DFT results

PtNiCuAl3 (P3m1) / MACE-MPA-0 (machine-learned potential) / formation energy: -0.62 eV per atom